Computed values

* rutile TiO2 (P42/mnm), Cr on Ti's site, net spin 0 μB at charge +2 and 1 μB at charge +1: DD-r2SCAN (remark: a lower electronic state was found; depends on the cell's size; such values missed their lab check) vertical emission energy for radiative capture of an electron by the defect in charge state +2 1.86 eV
* aluminum nitride (AlN), complex of a Hf-on-Al substitution and a N-site vacancy (Hf(Al)–V(N)), M_tot = 1 μ_B at q = +3, M_tot = 0 μ_B at q = +2: DD-r2SCAN (remark: the pair isn't bound at some charges; such values missed their lab check) vertical emission energy for radiative capture of an electron by the defect in charge state +3 4.52 eV, vertical photoionization energy for hole emission from charge state +3 2.13 eV